DFT results

Crystal  Case  Theory  Remark  Core-level Si 2p binding energy (from the Fermi level, calibrated to one measured line) [eV]
amorphous SiO2 between TaN(001) electrodes with 4.0 more O per nm²  Si atom (bonded to 3 O at 1.63 to 1.65 Å and 1 N at 1.69 Å; bonded to the added N; 2.9 Å into the amorphous SiO2 from the electrode's outer plane) at interstitial N (2.0 Å into the amorphous SiO2 from the electrode's outer plane) in a stack  PBEsol ΔSCF on r2SCAN geometries  atoms' shifts narrowly missed their lab check; one small model of the interface; atoms move off their sites; the oxide's binding energies are probably too high  101.85
a-SiO2 with Pt(111) top and bottom electrodes  Si atom (bonded to 2 O at 1.62 to 1.63 Å and 2 Pt at 2.29 to 2.33 Å; 2.1 Å into the amorphous SiO2 from the electrode's outer plane) in a stack  LAK ΔSCF on r2SCAN geometries  atoms' shifts narrowly missed their lab check; one small model of the interface; the stack has a lower, rebuilt form; the oxide's binding energies are probably too high  101.09
orthorhombic-phase Hf0.5Zr0.5O2 layer contacted on both sides by W(001), with oxygen added at 6.0 atoms nm⁻²  added Si atom (bonded to 4 O at 1.60 to 1.70 Å; 3.5 Å into the orthorhombic Hf0.5Zr0.5O2 from the electrode's outer plane that the polarization points towards) at Si on Zr's site (3.5 Å into the orthorhombic Hf0.5Zr0.5O2 from the electrode's outer plane that the polarization points towards) in a stack  r2SCAN ΔSCF  atoms' shifts narrowly missed their lab check; one small model of the interface; the stack has a lower, rebuilt form; atoms move off their sites; the oxide's binding energies are probably too high  103.36